Calculated properties

We ran HSE06 on a (11-20)-oriented surface of Al₄CuNi₂ (R3m, #160) (5.5 Å film) and found that its computed electronic band gap is 0.00 eV.

When a 2D sheet of HfSeTe (Cm, #8) (1 layer) is calculated with HSE06+D3(BJ), the computed electronic band gap is 0.40 eV.

When the (11-20) surface of CdS (R3m) (10.3 Å film) is calculated with r²SCAN, the computed electronic band gap is 2.08 eV. When bulk CdS (wurtzite, P63mc) is measured, the band gap is 2.42 eV (at Γ).

We ran HISS on a (010)-oriented surface of In₅ZnPd₆ (C2/m, #12) (20.5 Å film) and found that its computed electronic band gap is 0.00 eV.

When ordered Zr₀.₅Hf₀.₅Pd (Cmmm, #65) is calculated with PBEsol, the computed electronic band gap is 0.00 eV.

When a (10-10)-oriented surface of Co₂IrTi₃ (P-3m1, #164) (7.3 Å film) is calculated with BEEF-vdW, the computed electronic band gap is 0.00 eV.

We ran HSE06 on Mg6MnGa2 (P-62m) (remark: not the ground state) and found that its computed electronic band gap is 0.00 eV.

We ran HISS on a (100)-oriented surface of BiIn₃Te₄ (I4/mmm, #139) (6.2 Å film) and found that its computed electronic band gap is 0.00 eV.

When MoMnP₂ (P6₃/mmc, #194) is calculated with PBEsol, the computed electronic band gap is 0.00 eV.

When the (100) surface of Zr2Ni2Au (P4/mbm) (10.4 Å film) is calculated with HSE06, the computed electronic band gap is 0.00 eV.

When a (110)-oriented surface of Al₂CuPt₃ (P4/mmm, #123) (8.0 Å film) is calculated with HSE06, the computed electronic band gap is 0.00 eV.

We ran LDA on Ir₂Ti₂SiGe (P-6m2, #187) and found that its computed electronic band gap is 0.00 eV.